Simulation summary

Within r²SCAN+rVV10, a 3-atom Sn cluster on TiN(111), with a full layer of F in the places of the next N (lowest heaped or upright form) (remark: an idealized termination) is found to have a shortest Sn-Sn distance within the cluster of 2.83 Å, a shortest distance to a surface F atom of 3.34 Å, a net Bader charge on the cluster of 0.07 e, a net Hirshfeld spin moment on the cluster of 1.9 μB and an adhesion energy against the free cluster frozen in this shape (positive if bound) of 0.34 eV. the Sn_2 cluster on the bare CoSi2(111) surface, Si-Co-Si trilayer termination (lowest-energy flat-lying configuration) was studied in r²SCAN+rVV10, where its shortest Sn-Sn distance within the cluster equals 3.58 Å, its shortest distance to a surface Co atom equals 2.62 Å, its net Bader charge on the cluster equals 0.85 e, its net Hirshfeld spin moment on the cluster equals 0.0 μB and its adhesion energy against the free cluster frozen in this shape (positive if bound) equals 6.68 eV. Within r²SCAN+rVV10, a 6-atom Sn cluster on Pt(111) (lowest flat-lying form) is found to have a shortest Sn-Sn distance within the cluster of 3.17 Å, a shortest distance to a surface Pt atom of 2.57 Å, a net Bader charge on the cluster of 3.80 e, a net Hirshfeld spin moment on the cluster of 0.0 μB and an adhesion energy against the free cluster frozen in this shape (positive if bound) of 19.40 eV.